DFT results

AM05 predicts that MgPb3S3Se (R3m) (+3% biaxial strain in the (0001) plane) has a strain energy per atom of 11.00 meV atom⁻¹ and an average in-plane normal stress (+ tensile, − compressive) of 2.407 GPa. Tersoff (force field) gives GeSi2 (P-3m1) (+2.4% equibiaxial strain in (0001), other strain components zero) a strain energy per atom of 16.08 meV atom⁻¹ and an average in-plane normal stress (+ tensile, − compressive) of 4.890 GPa. r²SCAN predicts that Pd2Si5GeP4 (P1) (ε_[010] = -3%, uniaxial) has a strain energy per atom of 9.359 meV atom⁻¹ and a σ (uniaxial, tension positive) of -5.727 GPa. PBEsol predicts that Fe3C (P6322) (-2.25% biaxial strain in the (0001) plane) has a strain energy per atom of 11.27 meV atom⁻¹ and an average in-plane normal stress (+ tensile, − compressive) of -8.704 GPa. PBEsol gives La6TiNbBi10 (P-31m) ((0001)-plane biaxial strain: -1%) (remark: doubtful) a strain energy per atom of 1.940 meV atom⁻¹. PET-MAD-S 1.6 (machine-learned potential) predicts that TiRh3 (Pm-3m) (+5.4% shear strain between [110] and [001]) has a strain energy per atom of 20.88 meV atom⁻¹ and a shearing stress (τ) of 8.742 GPa. PET-OMat-S (machine-learned potential) gives FeRh2S4 (P-1) (ε_[001] = -1%, uniaxial) a strain energy per atom of 0.578 meV atom⁻¹ and a σ (uniaxial, tension positive) of -1.192 GPa. MACE-MPA-0 (machine-learned potential) predicts that Mg2SnSiN4 (I-4) (ε_[001] = -1%, uniaxial) has a strain energy per atom of 0.403 meV atom⁻¹ and a σ (uniaxial, tension positive) of -0.995 GPa. MACE-MPA-0 (machine-learned potential) predicts that PdPt2NiGe2 (P3m1) (ε_[1-100] = +3%, uniaxial) has a strain energy per atom of 3.844 meV atom⁻¹ and a σ (uniaxial, tension positive) of 2.592 GPa. PBEsol gives InYAl2N4 (P3m1) (+3% biaxial strain in the (0001) plane, other dimensions held) a strain energy per atom of 22.73 meV atom⁻¹ and an average in-plane normal stress (+ tensile, − compressive) of 8.656 GPa. r²SCAN predicts that Pb6S2SeTe3 (Pmmm) ((001)-plane biaxial strain: +0.75%) has a strain energy per atom of 0.999 meV atom⁻¹ and an average in-plane normal stress (+ tensile, − compressive) of 0.671 GPa. GAM predicts that Sn8S4SeTe3 (C2/m) (-1% uniaxial strain along [001]) has a strain energy per atom of 0.312 meV atom⁻¹ and a σ (uniaxial, tension positive) of -0.347 GPa.